With r2SCAN+rVV10, we obtain for Mg(BF4)2 [P-3m1] a volume of 11.2 Å³ per atom.
Calculations on zinc tetraphosphide [P4_12_12] with r2SCAN yield a computed band gap of 1.14 eV.
In the lab, NiB (Cmcm) shows a density of 7.13 g/cm³ (CrB type). With PBE, we obtain for CrB-type nickel monoboride a density of 7.13 g/cm³, an energy above competing phases of 4 meV/atom, a cohesive energy of 5.75 eV/atom and a states at Fermi level of 0.29 per eV per atom.
Calculations on Mg2Mn3ReO8 [C2/m] with r2SCAN yield a density of 5.56 g/cm³, an energy above competing phases of 85 meV/atom and a cohesive energy of 5.26 eV/atom.
Calculations on NaBC [P6_3/mmc] with a fit to the RPA's screening (on r2SCAN's bands) yield an inverse range of the screening of 1.32 Å⁻¹.
Calculations on LiAgTe [P4/nmm] with r2SCAN+rVV10 yield a density of 5.77 g/cm³ and a cohesive energy of 3.02 eV/atom.
With r2SCAN+rVV10, we obtain for Cs3MnCl5 [I4/mcm] a formation energy of -2.16 eV per atom.
With r2SCAN+rVV10, we obtain for Mg3Fe2O4(OH)4 [P-3m1] a largest atomic moment of 3.52 μB, a magnetisation of 0.00 T and a lead of parallel spins over the best other order of -283 meV per magnetic atom.
Calculations on MgMn2SbO6 [P1] with r2SCAN yield a density of 5.35 g/cm³, an energy above competing phases of 69 meV/atom and a cohesive energy of 4.83 eV/atom.
Calculations on Si2CO6 [R-3m] with r2SCAN yield a density of 2.62 g/cm³, an energy above competing phases of 79 meV/atom and a cohesive energy of 6.17 eV/atom.
With HSE06, we obtain for Tl2Cd3Se4 [C2/c] a computed least direct gap of 2.25 eV.
Calculations on Ti2FeRh [Fm-3m] (double counting: fixed, kelvin: 600) with PBEsol+DMFT at 600 K with a fixed double counting, paramagnetic yield a paramagnet's gap by DMFT of 0.0 eV, a mass enhancement by DMFT of 1.5, an electronic heat capacity coefficient γ by DMFT, per formula unit of 15.7 mJ/(mol K²), a paramagnet's largest lasting local moment along one axis by DMFT of 0.6 μB and a largest instantaneous local moment along one axis by DMFT of 1.82 μB.